C (100) (Fd-3m) on top of Ho2O3 (110) (Ia-3)
functional: r²SCAN+rVV10
ideal work of separation: 1.82 J m⁻²
shortest nearest-neighbor distance across the interface: 1.41 Å
interfacial dipole: 3.02 eV

Si (110) (Fd-3m) on top of BiNbO4 (010) (Pnna)
functional: r²SCAN+rVV10
ideal work of separation: 1.20 J m⁻²
shortest nearest-neighbor distance across the interface: 1.65 Å
interfacial dipole: 2.13 eV

Nb5Se4 (110) (I4/m) on top of Ba2ZrS4 (001) (I4/mmm)
functional: r²SCAN+rVV10
remark: this method failed a lab check: work of separation
ideal work of separation: 0.72 J m⁻²

ZnF2 (100) (P4_2/mnm) on top of ZrS3 (001) (P2_1/m)
functional: r²SCAN+rVV10
ideal work of separation: 0.22 J m⁻²
shortest nearest-neighbor distance across the interface: 3.07 Å
interfacial dipole: 0.30 eV

Ru2Si (010) (Pnma) on top of Ba4As2O (001) (I4/mmm)
functional: r²SCAN+rVV10
remark: this method failed a lab check: work of separation
ideal work of separation: 1.19 J m⁻²

Ni3B (011) (Pnma) on top of CuAl (10-1) (C2/m)
functional: r²SCAN+rVV10
ideal work of separation: 4.45 J m⁻²
shortest nearest-neighbor distance across the interface: 2.10 Å
contact potential difference Φ(film) − Φ(substrate): 0.30 eV

RuSb2 (010) (Pnnm) on top of MoSe2 (0001) (P6_3/mmc)
functional: r²SCAN+rVV10
ideal work of separation: 0.35 J m⁻²
shortest nearest-neighbor distance across the interface: 3.52 Å
interfacial dipole: -0.04 eV

ScPt (110) (Pm-3m) on top of Ti5Si3 (10-10) (P6_3/mcm)
functional: r²SCAN+rVV10
ideal work of separation: 3.35 J m⁻²
shortest nearest-neighbor distance across the interface: 2.38 Å
contact potential difference Φ(film) − Φ(substrate): 0.09 eV

MoS2 (0001) (R3m) on top of Ag2MoO4 (111) (Fd-3m)
functional: r²SCAN+rVV10
ideal work of separation: 0.58 J m⁻²
shortest nearest-neighbor distance across the interface: 2.62 Å
interfacial dipole: -1.13 eV

ZrB12 (110) (Fm-3m) on top of Ca2Al2O5 (010) (Ima2)
functional: r²SCAN+rVV10
remark: this method failed a lab check: work of separation
ideal work of separation: 2.44 J m⁻²

LuPO4 (110) (I4_1/amd) on top of LaNbO4 (010) (C2/c)
functional: r²SCAN+rVV10
ideal work of separation: 1.14 J m⁻²
shortest nearest-neighbor distance across the interface: 2.14 Å
interfacial dipole: 0.99 eV

Ti (0001) (P6_3/mmc) on top of Pd13Te3 (111) (Fd-3m)
functional: r²SCAN+rVV10
ideal work of separation: 4.42 J m⁻²
shortest nearest-neighbor distance across the interface: 2.40 Å
contact potential difference Φ(film) − Φ(substrate): -0.13 eV

Ru4Si3 (001) (Pnma) on top of ZrIr3 (100) (Pm-3m)
functional: r²SCAN+rVV10
ideal work of separation: 4.87 J m⁻²
shortest nearest-neighbor distance across the interface: 2.26 Å
contact potential difference Φ(film) − Φ(substrate): -0.23 eV

CaO (110)/Ta (110) interface
functional: r²SCAN+rVV10
remark: this method failed a lab check: a work of adhesion's change between two substrates
ideal work of separation: 2.38 J m⁻²
work of adhesion (capped at twice the metal surface energy): 2.38 J m⁻²
contact angle: 100 °

BaO (100) (Fm-3m) on top of TmNiSb (100) (F-43m)
functional: r²SCAN+rVV10
ideal work of separation: 1.18 J m⁻²
shortest nearest-neighbor distance across the interface: 1.81 Å
interfacial dipole: -2.60 eV

Cd(0001) on Ti-ended Ti2AlC(0001) (211 MAX structure)
functional: r²SCAN+rVV10
ideal work of separation: 3.07 J m⁻²
work of adhesion (capped at twice the metal surface energy): 0.92 J m⁻²
contact angle: 0 °
interfacial separation: 2.43 Å

ThO2 (111)/Ta (110) interface
functional: r²SCAN+rVV10
remark: this method failed a lab check: a work of adhesion's change between two substrates
ideal work of separation: 1.57 J m⁻²
work of adhesion (capped at twice the metal surface energy): 1.57 J m⁻²
contact angle: 117 °

Ba2CaWO6 (001) (I4/m) on top of ScF3 (100) (Pm-3m)
functional: r²SCAN+rVV10
ideal work of separation: 1.70 J m⁻²
shortest nearest-neighbor distance across the interface: 1.96 Å
interfacial dipole: -4.22 eV

La2O2Se (01-11) (P-3m1) on top of Cu3PSe4 (010) (Pmn2_1)
functional: r²SCAN+rVV10
ideal work of separation: 0.50 J m⁻²
shortest nearest-neighbor distance across the interface: 2.40 Å
interfacial dipole: -0.65 eV

FeNi3 (110) (Pm-3m) on top of AlN (11-20) (P6_3mc)
functional: r²SCAN+rVV10
remark: this method failed a lab check: work of separation
ideal work of separation: 2.42 J m⁻²

BaTiO3 (010) (Amm2) on top of Cu2WS4 (001) (I-42m)
functional: r²SCAN+rVV10
ideal work of separation: 0.34 J m⁻²
shortest nearest-neighbor distance across the interface: 3.05 Å
interfacial dipole: 0.16 eV

P21/c ZrO2(110) on P4/nbm BaAl2Te4(100)
functional: r²SCAN+rVV10
ideal work of separation: 0.39 J m⁻²
shortest nearest-neighbor distance across the interface: 3.09 Å
interfacial dipole: 0.41 eV

Li (100) (Im-3m) on top of TiAl3 (001) (I4/mmm)
functional: r²SCAN+rVV10
ideal work of separation: 2.01 J m⁻²
shortest nearest-neighbor distance across the interface: 2.70 Å
contact potential difference Φ(film) − Φ(substrate): -1.15 eV

Ca4Sb2O (001) (I4/mmm) on top of GaN (10-10) (P6_3mc)
functional: r²SCAN+rVV10
ideal work of separation: 1.03 J m⁻²
shortest nearest-neighbor distance across the interface: 2.33 Å
interfacial dipole: -0.64 eV